DFT results

At the DFT-PBEsol level, the (10-10) surface of C14 SrMg2 (P63/mmc) (11.1 Å film) shows a work function of 2.81 eV.
At the DFT-PBEsol level, the NiFe (11-20) surface (R-3m, rhombohedral) (4.9 Å thick layer) shows a work function of 4.38 eV.
At the DFT (LDA) level, a (100) film of VO2 (vanadium dioxide) (roughly 11 Å in thickness, outermost O sites occupied by Se) shows a work function of 5.23 eV.
At the DFT-PBE level, the FeB-type titanium monosilicide (010) surface (10.9 Å thick layer) shows a work function of 3.92 eV.
According to DFT-PBE, a (001) film of TiSi2 (titanium disilicide) (~7 Å thick) has a work function of 4.43 eV.
At the DFT-PBEsol level, the (110) surface of Hf2Pd (I4/mmm) (11.5 Å film) shows a work function of 3.96 eV.
At the DFT-PBEsol level, the FeCoNi2 (110) surface (Pmmm, orthorhombic) (4.0 Å thick layer) shows a work function of 5.11 eV.
According to DFT-r2SCAN, the gamma-TiCu (101) surface (16.6 Å thick layer) has a work function of 4.37 eV.
At the r2SCAN+D4 level, the Zn2C (001) surface (P4_2/mnm, tetragonal) (8.2 Å thick layer) shows a work function of 4.56 eV.
According to WC, a (110) slab of WP (tungsten phosphide) (I4_1md, tetragonal) (3.4 Å thick layer) has a work function of 4.56 eV.
At the revPBE level, the (100) surface of ZrVP (Pnma) (9.8 Å film) shows a work function of 4.14 eV.
At the DFT (LDA) level, the (10-10) surface of RbC8 (P6/mmm) (17.1 Å film) shows a work function of 3.32 eV.
At the DFT-PBE level, the alpha-gallium (010) surface (15.6 Å thick layer) shows a work function of 4.50 eV. In the lab, Ga (Cmce) shows a work function of 4 eV.
At the rev-vdW-DF2 level, a (11-20) slab of SiC (silicon carbide) (R-3m, rhombohedral) (7.7 Å thick layer) shows a work function of 5.11 eV. When SiC (6H, P63mc) is measured, the work function is 4.7 eV (300 K, n-type).
According to DFT-r2SCAN, a (11-20) slab of CdSnAs2 (cadmium tin arsenide) (R-3m, rhombohedral) (8.0 Å thick layer) has a work function of 4.79 eV.
At the DFT-PBEsol level, the CsCl-type cobalt aluminide (110) surface (8.0 Å thick layer) shows a work function of 4.95 eV.
According to DFT-PBEsol, a (100) film of NiSi (nickel monosilicide) (roughly 8 Å in thickness, outermost Si sites occupied by Ge) has a work function of 4.76 eV.
According to DFT-PBE, a (001) film of CoSi (cobalt monosilicide) (roughly 9 Å in thickness, outermost Co sites occupied by Ni) has a work function of 4.66 eV.
According to DFT-PBE, the CuAuSn (001) surface (I4/mmm, tetragonal) (13.0 Å thick layer) has a work function of 4.48 eV.
At the DFT-PBE level, the ZrSi2-type hafnium disilicide (001) surface (9.1 Å thick layer) shows a work function of 4.12 eV. Measurements on HfSi2 (Cmcm) find a work function of 4.51 eV (298 K).
At the RPBE level, the CoCu (11-20) surface (P-6m2, hexagonal) (6.1 Å thick layer) shows a work function of 4.30 eV.
According to DFT-PBEsol, the Cu3Au-type MnNi3 (111) surface (6.1 Å thick layer) has a work function of 4.95 eV.
At the DFT-r2SCAN level, As substituting for S in a sheet of Hf3Se5S (1 in 4) (remark: doubtful) shows a work function of 6.12 eV.
According to DFT-PBEsol, the (11-20) surface of NiTeSe (P3m1) (7.5 Å film) has a work function of 4.80 eV.
At the DFT-r2SCAN level, the (110) surface of TaVRu2 (P4/mmm) (6.2 Å film) shows a work function of 4.71 eV.
According to DFT-PBE, the L10-ordered MnGa (110) surface (7.7 Å thick layer) has a work function of 4.46 eV.
According to DFT-r2SCAN, the (110) surface of Fe3Sn (Fm-3m) (6.3 Å film) has a work function of 4.52 eV.
At the r2SCAN+rVV10 level, the (100) surface of Ca4P2O (I4/mmm) (6.8 Å film) shows a work function of 3.18 eV.
At the DFT-PBE level, the LaPt2Si2 (100) surface (P4/nmm, tetragonal) (4.3 Å thick layer) shows a work function of 3.92 eV.
At the DFT-PBE level, the LaNi2Si2 (100) surface (I4/mmm, tetragonal) (8.2 Å thick layer) shows a work function of 3.72 eV.
According to DFT-PBE, the LiAg2Ga (110) surface (Fm-3m, cubic) (4.4 Å thick layer) has a work function of 3.56 eV.
According to DFT-r2SCAN, the CoCu3 (001) surface (C2/c, monoclinic) (7.0 Å thick layer) has a work function of 4.54 eV.